GeSb2Te4 (R3m), -2% biaxial strain in the (0001) plane by r2SCAN+rVV10 => lattice parameter a 4.138 Å, c lattice constant 43.55 Å, density 6.375 g/cm3, mean nearest-neighbour (NN) spacing 2.942 Å, shortest bond length from Sb to its first coordination sphere 2.962 Å, maximum first-shell bond length around antimony 3.158 Å [measured: unstrained GeSb2Te4 (stable, layered, R-3m): density = 6.467 g/cm³ (calculated from lattice parameters)]
CuInSO (C2/m) by LDA+U (remark: doubtful: it includes the strain energy of another functional's geometry) => mixing energy relative to CuInO<sub>2</sub> and CuInS<sub>2</sub> in the R-3m structure 43.46 meV/atom
Li2HgSiSe4 (I-42m) by HSE06 => calculated band-gap energy 2.21 eV
cubic YScPtPd (F-43m) by HSE06 => DOS within ~0.2 eV of E<sub>F</sub> 0.504 states/eV per atom, average Fermi velocity 7.971 10⁵ m/s, G<sub>VRH</sub> 27.35 GPa, isotropic Young's modulus in the Voigt–Reuss–Hill (VRH) scheme 76.09 GPa, stiffness matrix element C11 165.6 GPa, stiffness matrix element C12 91.87 GPa
tetragonal Ta<sub>3</sub>Au<sub>2</sub> (I4/mmm) by SOGGA => DOS within ~0.4 eV of E<sub>F</sub> 0.585 states/eV per atom
rhombohedral Cd<sub>4</sub>Zn<sub>3</sub>Te<sub>7</sub> (R3m) by Stillinger-Weber (force field) => cell volume per atom 31.4 Å³/atom
rhombohedral Al<sub>2</sub>GaAs<sub>3</sub> (R3) by LMBJ => average electron effective mass 0.16 m_0
monoclinic Bi<sub>2</sub>ScO<sub>4</sub>F (C2/m), keeping the Bi<sub>2</sub>TlO<sub>4</sub>F lattice by PBEsol (remark: without LO-TO splitting) => highest-frequency Γ mode without LO–TO splitting 487 cm-1
tetragonal BaLuIn<sub>2</sub> (P4/mmm) by vdW-DF-cx => DOS within ~0.2 eV of E<sub>F</sub> 0.707 states/eV per atom, average Fermi velocity 4.586 10⁵ m/s
orthorhombic Ta<sub>5</sub>Sn (Cmmm) by vdW-DF3-opt1 => DOS within ~0.2 eV of E<sub>F</sub> 0.748 states/eV per atom
orthorhombic InB<sub>4</sub>P<sub>5</sub> (Imm2) by PBEsol => bulk modulus 131 GPa
high-pressure δ-V<sub>2</sub>O<sub>5</sub>, +4.5% (010) biaxial strain by sX-LDA => calculated band-gap energy 2.46 eV [measured: unstrained V2O5 (Pmmn): band gap = 2.34 eV]
tetragonal HgAl<sub>2</sub>Te<sub>4</sub> (P-42m) by r2SCAN (remark: without LO-TO splitting) => highest-frequency Γ mode without LO–TO splitting 345 cm-1
Ta4TiC2N3 (P3m1) by LDA => DOS within ~0.2 eV of E<sub>F</sub> 0.582 states/eV per atom, maximum local spin moment 0.001 Bohr magnetons
SrAgZn2Sn (Imm2) by r2SCAN+rVV10+SOC => cell volume per atom 22.2 Å³/atom
rhombohedral Y<sub>2</sub>LuAlS<sub>6</sub> (R3) by PBEsol => calculated minimum vertical band gap 2.372 eV